Simulation summary

Calculations on the hydrogen–calcium complex (H_i–Ca_Al) in w-aluminium nitride (charge -1, spin 1/2, about Cs symmetry, nucleus: Ca with 4 N at 2.19 to 2.24 Å and 1 H at 2.27 Å, part of the defect, 2.27 Å from the atom with the most spin) with r2SCAN on HSE06 geometries (remark: this charge is never the stable one; the isotropic part lacks core polarization) yield an A_iso(⁴³Ca) of 2.43 MHz and an anisotropic ⁴³Ca hyperfine constant b (A∥ = a + 2b) of 0.03 MHz. With RPBE, we obtain for a supported Mg_5 cluster on bare ZrN(100) (lowest-energy structure found, unreacted with the surface) (remark: the same calculation in r2SCAN+rVV10 missed its lab check; a larger cell may hold a lower, longer shape; the program warned about an electronic state) a detachment energy of one atom to an isolated adatom of 0.55 eV. With HSE06-D3(BJ)//r2SCAN+rVV10, we obtain for the ligand transfer F* + AlCl2(CH3) → Cl* + AlFCl(CH3), which hands Cl to a top Al atom (originally bonded to 2 O and 2 F) on F-terminated α-Al2O3(0001) (10.2 F/nm²) (1.37 nm² supercell) (remark: r2SCAN+rVV10 missed its lab check on barriers; a higher saddle may lie on the way; a lower path may exist; the starting site has a lower form) a barrier height measured from the adsorbed state of 0.67 eV, an energy of the TS referenced to the separated reactants of -1.02 eV and an Ea,rev (from the adsorbed products) of 0.38 eV. With r2SCAN ΔSCF, we obtain for a Ti atom (bonded to 1 C at 2.12 Å, 1 Cl at 2.43 Å, 4 Al at 2.64 to 3.09 Å and 1 Hf at 3.24 Å; bonded to the added Cl; in the electrode's outer plane) at Cl on O's site (2.2 Å into the monoclinic HfO2(001) from the electrode's outer plane) in a stack of Ti3AlC(001)/monoclinic HfO2(001)/Ti3AlC(001) (remark: atoms' shifts narrowly missed their lab check; one small model of the interface; the stack's own moments are left out) a Ti 2p3/2 BE (vs. EF, calibrated to one measured line) of 454.17 eV and a shift in the titanium 2p binding energy from its average in the interior of the electrode in the structure without the defect of 0.00 eV. Calculations on the sulfur–aluminum complex (S_O–Al_Hf) in monoclinic hafnium(IV) oxide (space group P21/c, No. 14) (charge 0, spin 1/2, on the O site with 3 Hf at a mean 2.08 Å, about C1 symmetry, nucleus: Hf with 7 O at 2.04 to 2.27 Å, 3.53 Å from the atom with the most spin) with PBEsol on HSE06 geometries (remark: this charge is never the stable one; the isotropic part lacks core polarization) yield an isotropic component of the ¹⁷⁷Hf hyperfine tensor of -7.60 MHz and a dipolar ¹⁷⁷Hf hyperfine coupling constant T (A∥ = a_iso + 2T) of 0.44 MHz. With PBEsol, we obtain for Co at the coincidence-site interface joining Ir(111) to TiN(001) (interfacial solute density of one atom per 1.02 nm², 16:11 surface cells in coincidence at 4.3°, TiN side strained by 3.6% and 0.3%) (remark: the same calculation in r2SCAN missed its lab check; an idealized interface, with no sites tried inside the TiN) a Δ(2γ_int) per solute atom in the Rice-Wang model, solute on the TiN fracture surface (negative = embrittling) of 2.97 eV. Calculations on a freestanding (100)-oriented Hf0.5Zr0.5O2 thin film 6 cation layers thick, cut from the ferroelectric orthorhombic Pca2_1 phase (1 NH3 adsorbed for every 26 Å² of each face, alternately stacked Hf and Zr planes, polar direction parallel to c) with HSE06 on r2SCAN+rVV10 geometries (remark: not checked against measurements; the bare film is only metastable) yield a total-energy change on adsorption per NH3 added to the pristine slab (negative if stabilizing) of -0.964 eV. Calculations on the band of the antisymmetric Mo-O stretch of O bonded to three Mo (the lower in wavenumber of 2 such; one mode per cell) at the reacting site after the step OH* → O* + H* (earlier: OH is adsorbed alone) on bare Mo(110) surface (1.1 nm² surface cell) with rev-vdW-DF2 (remark: not checked against measurements; the product may have lower forms) yield an infrared intensity per cell for polarization perpendicular to the surface of 0.1 km/mol. With r2SCAN + harmonic transition-state theory, we obtain for an O vacancy near the amorphous SiO2/β-Ga2O3(-201) interface (5.1 Å into the amorphous SiO2 from interface 1, total charge 0, reaction: Si-Si + H2O → Si-OH + H-Si) (remark: one path at one site in one model; an end point may not be fully relaxed; only H's modes are counted, with one too many at the saddle; no tunnelling; not checked against measurements) a forward-rate isotope ratio, H over D, at T = 125 °C of 2.3 and a forward-rate isotope ratio, H over D, at T = 400 °C of 1.5. With r2SCAN-D4/SMD//B3LYP-D4, we obtain for the aqueous cleavage of the Si-Ge bond of Si(OH)2-Ge on an edge of a ten-atom cage cut from silicon and capped with H, as on a (100) face, with Si elsewhere (a cluster model of SiGe) by water (3 additional explicit water molecules, pure water, associative mechanism) (remark: this method missed its lab check) a Gibbs energy change ΔG for forming the prereaction complex from the separated reactants at 25 °C of 1.5 kJ mol⁻¹, a relative Gibbs energy of TS1 (Si-O formation, 25 °C, separated reactants taken as zero) of 46.9 kJ mol⁻¹, a relative Gibbs energy of intermediate 1 (adduct, 25 °C, separated reactants = 0) of 39.6 kJ mol⁻¹, a free energy of the second transition state (Si–Ge bond breaking and hydrogen transfer) with respect to the isolated reactants at 25 °C of 40.5 kJ mol⁻¹, a free energy of intermediate 2, with the bond cleaved and a new group on the centre, relative to the isolated reactants at 25 °C of 32.7 kJ mol⁻¹ and a ΔG(separated reactants → TS3) at 25 °C with 2 H transfers in TS3 of 29.1 kJ mol⁻¹. Calculations on the reaction AsH2C(CH3)3(g) → AsHC(CH3)3* + H* (dissociative adsorption; AsHC(CH3)3 goes to the In atom and H to the As atom) at two bonded surface atoms (bare In and bare As) on adsorbate-free InAs(110) (1.57 nm² supercell) with rev-vdW-DF2//r2SCAN+rVV10 (remark: not checked against measurements) yield an adsorption energy before reaction (negative if bound) of -0.76 eV and a ΔE_rxn from the separated reactants to the product of -0.66 eV. Calculations on an F atom (bonded to 2 Ga of the surface) of reacted MoF6 (split into F4Mo (on Ga and O) and 2 × F (on Ga)) on bare β-Ga2O3(010) (coverage 0.73 per nm²) with r2SCAN ΔSCF on r2SCAN+rVV10 geometries (remark: its lab check passed, but had no case like this; the surface is metastable, as it has a lower form; other products may be lower) yield a F 1s BE (vs. E_vac of the adsorbate-free surface, one-point calibration to experiment) of 691.26 eV.